First-principles data

When an O atom (neighbours Ga at 1.92 Å (which has 4 O), Zn at 1.99 Å (4 O), Zn at 2.00 Å (4 O), Zn at 2.01 Å (4 O)) in Ga-Zn-O in the amorphous phase (Ga:Zn at. ratio 1:2) (no defects, quench #7, broadening = 1 eV, energy calibrated to expt. ZnO peak) is calculated with r2SCAN with half a core hole (remark: such values missed their lab check; a learned potential made the glass), the oxygen K-edge absorption peak energy (5th of 5 peaks) is 546.1 eV.